[DFT (PBEsol)] Bi5Se8 in F-43m, (001) surface, 11.9 Å film: density of states within about 0.2 eV of the Fermi level = 0.434 states/eV per atom
[HSE06 hybrid DFT] PtAu3, thin film exposing the (11-20) face, ~7 Å slab cut parallel to {110} of the cubic parent structure, with Ni occupying the outermost Au sites: density of states within about 0.2 eV of the Fermi level = 0.304 states/eV per atom, spin polarisation near the Fermi level = -2.10 %, largest spin moment on one atom = 1.086 μB
[r2SCAN meta-GGA] ScPtGaAl in Cmc2_1: density of states within about 0.2 eV of the Fermi level = 0.356 states/eV per atom
[DFT-LDA] Mg8In3(110) slab in C2/m, 8.1-Å-thick slab: density of states within about 0.2 eV of the Fermi level = 0.440 states/eV per atom
[r2SCAN meta-GGA] Mn3FeNi2(110) slab in P4/mmm, 4.0-Å-thick slab: density of states within about 0.2 eV of the Fermi level = 0.559 states/eV per atom, spin polarisation near the Fermi level = -34.19 %, largest spin moment on one atom = 3.963 μB
[HSE06 hybrid DFT] UCuBi2(100) slab in P4/nmm, 9.0-Å-thick slab (remark: not the ground state): density of states within about 0.2 eV of the Fermi level = 0.319 states/eV per atom, spin polarisation near the Fermi level = 22.33 %, largest spin moment on one atom = 2.631 μB
[r2SCAN+SOC] Hf3PtCu2Zn3(10-10) slab in P-62m, 11.8-Å-thick slab: density of states within about 0.2 eV of the Fermi level = 0.786 states/eV per atom
[r2SCAN+SOC] Au2Ag in I4/mmm: density of states within about 0.2 eV of the Fermi level = 0.296 states/eV per atom, mean Fermi velocity = 11.07 10⁵ m/s